At the GGA-PBEsol level, the Pb2MgS2Se (11-20) surface in P3m1 (8.1 Å thin film) shows a surface energy of 0.4 J/m².
At the HISS level, the B2NP (100) surface in Pmn21 (10.0 Å thin film) (remark: doubtful: it includes the strain energy of another functional's geometry) shows a surface energy of 0.0 J/m².
According to MACE-MPA-0+D3(BJ) (machine-learned potential), the Al2Sr3Ge4 (110) surface in C2/m (3.9 Å thin film) has a surface energy of 0.9 J/m².
At the HSE level, the InAu2Ni (100) surface in I4/mmm (6.1 Å thin film) (remark: doubtful: it includes the strain energy of another functional's geometry) shows a surface energy of 1.1 J/m².